HSE06+D3(BJ) predicts that monoclinic Hf2TaVS4Se4 in C2/m, no. 12 (remark: doubtful) has a calculated E_gap of 0.33 eV.
hybrid DFT (HSE06) predicts that rhombohedral MgCN2 in R-3m, no. 166 (-1.6% uniaxial strain along [11-20]) has a calculated E_gap of 5.03 eV.